Calculated properties

initially bare Si(100), with buckled dimers (p(2×2)), then modified (added HCl: 0.8 per nm²), recoil ejection of SiCl from the surface, kick along the outward normal to the group SiCl as a whole, which has 3 Si-Si bonds to the surface and whose Si lies 1.94 Å below the highest atom, 1.18 nm² cell at 0 K, one trajectory after a recoil of 9.184 eV; r2SCAN molecular dynamics; potential energy change at 9.86 fs 0.90 eV; potential energy change at 20.52 fs 2.60 eV; potential energy change at 34.27 fs 4.50 eV; potential energy change at 49.62 fs 5.62 eV; potential energy change at 69.42 fs 6.48 eV; potential energy change at 93.62 fs 6.86 eV